V₄SnC₂As [P-6m2] by r²SCAN -> energy width ΔE of the hyperbolic window 0.00 eV, average interband dielectric loss factor ε″ over the 800–2500 nm band 43
BaAgTe₂Se₄ [I-42m] by r2SCAN+rVV10 -> energy width ΔE of the hyperbolic window 0.60 eV, average interband dielectric loss factor ε″ over the 800–2500 nm band 22
La₃NiPt₂ZnSn₂ [Amm2] by r²SCAN -> energy width ΔE of the hyperbolic window 0.00 eV, average interband dielectric loss factor ε″ over the 800–2500 nm band 33
MgPt₂In₃ [Pmc2₁] by r²SCAN -> energy width ΔE of the hyperbolic window 0.00 eV, average interband dielectric loss factor ε″ over the 800–2500 nm band 56
Ba3InAlSn2 [Imm2] by r²SCAN -> energy width ΔE of the hyperbolic window 0.19 eV, average interband dielectric loss factor ε″ over the 800–2500 nm band 9.9
Sr₃In₂Sn₂ [Immm] by r²SCAN -> energy width ΔE of the hyperbolic window 0.51 eV, average interband dielectric loss factor ε″ over the 800–2500 nm band 10
YMg2Au [Cmcm] by r²SCAN -> energy width ΔE of the hyperbolic window 0.00 eV, average interband dielectric loss factor ε″ over the 800–2500 nm band 38
NiZn4 [I4/m] by r²SCAN -> energy width ΔE of the hyperbolic window 0.00 eV, average interband dielectric loss factor ε″ over the 800–2500 nm band 42